According to HISS, the oxygen vacancy with an added hydrogen atom near the interface of SiO<sub>2</sub> deposited on the polar faces of GaN (2.5 Å into the amorphous SiO2 from interface 1, the Ga face, (0001), of GaN against SiO2) (remark: one site in one model; the defect moves or rebonds away from this site; the passivant doesn't stay bonded at the defect; not checked against measurements) has a binding energy (positive if bound) relative to a free H atom (charge +2 before and after) of 1.95 eV, a binding energy (positive if bound) relative to a free H atom (Fermi level at the VBM of GaN) of 4.94 eV and a binding energy (positive if bound) relative to a free H atom (Fermi level at mid-gap of GaN) of 3.16 eV.